DFT results

formula  symmetry  method  result
Ag4ZnGa2  Immm  r²SCAN  electrons per atom (filled shells, Ga 4p) 2.2; band centre from the Fermi level (filled shells, Ga 4p) -4.09 eV
NiP4Tc3  Pm  r²SCAN  electrons per atom (filled shells, Tc 4d) 6.2; band centre from the Fermi level (filled shells, Tc 4d) -3.19 eV; electrons per atom (filled shells, Ni 3d) 8.8; band centre from the Fermi level (filled shells, Ni 3d) -2.69 eV; electrons per atom (filled shells, P 3p) 3.4; band centre from the Fermi level (filled shells, P 3p) -5.14 eV
TlI-type SSn  -  r2SCAN+rVV10  electrons per atom (filled shells, Sn 5s) 1.8; band centre from the valence band top (filled shells, Sn 5s) -5.98 eV; electrons per atom (filled shells, Sn 5p) 1.7; electrons per atom (filled shells, S 3p) 4.6; band centre from the valence band top (filled shells, S 3p) -3.47 eV
CoFe2Pd5  Pbam  r²SCAN  electrons per atom (filled shells, Fe 3d) 6.4; band centre from the Fermi level (filled shells, Fe 3d) -3.90 eV; electrons per atom (filled shells, Co 3d) 7.7; band centre from the Fermi level (filled shells, Co 3d) -2.53 eV; electrons per atom (filled shells, Pd 4d) 9.3; band centre from the Fermi level (filled shells, Pd 4d) -3.27 eV
NaCaPuBr6  P-31c  r2SCAN+U  electrons per atom (filled shells, Pu 6d) 1.9; electrons per atom (filled shells, Pu 5f) 5.2; band centre from the valence band top (filled shells, Pu 5f) -0.57 eV; electrons per atom (filled shells, Br 4p) 5.5; band centre from the valence band top (filled shells, Br 4p) -2.01 eV
AuGe4Pt2  C2/m  r²SCAN  electrons per atom (filled shells, Ge 4p) 2.6; band centre from the Fermi level (filled shells, Ge 4p) -4.07 eV
Ce2N2S  P-3m1  r²SCAN  electrons per atom (filled shells, Ce 5d) 1.9; band centre from the valence band top (filled shells, Ce 5d) -2.77 eV; electrons per atom (filled shells, Ce 4f) 0.9; band centre from the valence band top (filled shells, Ce 4f) -1.11 eV; electrons per atom (filled shells, N 2p) 3.7; band centre from the valence band top (filled shells, N 2p) -1.68 eV
C12H21NO2  P-1  r2SCAN+rVV10  electrons per atom (filled shells, C 2p) 3.0; band centre from the valence band top (filled shells, C 2p) -3.96 eV; electrons per atom (filled shells, H 1s) 0.7; band centre from the valence band top (filled shells, H 1s) -4.26 eV; electrons per atom (filled shells, O 2p) 4.5; band centre from the valence band top (filled shells, O 2p) -3.70 eV
S2Se2Y3  C2/m  r2SCAN+rVV10  electrons per atom (filled shells, Y 4d) 1.9; electrons per atom (filled shells, Se 4p) 4.6; band centre from the Fermi level (filled shells, Se 4p) -3.71 eV; electrons per atom (filled shells, S 3p) 4.7; band centre from the Fermi level (filled shells, S 3p) -4.86 eV
La2Co2Al2C  C2/m  r²SCAN  electrons per atom (filled shells, La 5d) 2.2; band centre from the Fermi level (filled shells, La 5d) -2.37 eV; electrons per atom (filled shells, La 4f) 0.2; band centre from the Fermi level (filled shells, La 4f) -1.90 eV; electrons per atom (filled shells, Co 3d) 7.8; band centre from the Fermi level (filled shells, Co 3d) -2.23 eV
CrNbO6Ra2  Fm-3m  r2SCAN+U  electrons per atom (filled shells, Cr 3d) 4.1; band centre from the valence band top (filled shells, Cr 3d) -2.22 eV; electrons per atom (filled shells, Nb 4d) 2.7; band centre from the valence band top (filled shells, Nb 4d) -3.72 eV; electrons per atom (filled shells, O 2p) 5.1; band centre from the valence band top (filled shells, O 2p) -2.38 eV
Ba3Mo4O16Sr  P1  r²SCAN  electrons per atom (filled shells, Ba 5p) 5.9; band centre from the valence band top (filled shells, Ba 5p) -9.62 eV; electrons per atom (filled shells, Mo 4d) 3.4; band centre from the valence band top (filled shells, Mo 4d) -3.35 eV; electrons per atom (filled shells, O 2p) 4.9; band centre from the valence band top (filled shells, O 2p) -1.66 eV